crystal  case  theory  remark  NQCC C_Q for ¹⁷O [MHz]  quadrupolar asymmetry parameter ηQ
InGaZnO4 in the amorphous state  O atom (bonded to 2 In, 1 Ga and 1 Zn; 3.29 Å from the defect) at an O vacancy holding two H (charge 0; as two H on metals; the missing O was bonded to 2 In, 1 Ga and 1 Zn; nearest metals Ga at 2.1 Å, In at 2.2 Å, Zn at 2.3 Å, In at 2.5 Å and Zn at 3.2 Å)  DFT-r2SCAN  such values missed their lab check; a learned potential made the glass  4.04  0.64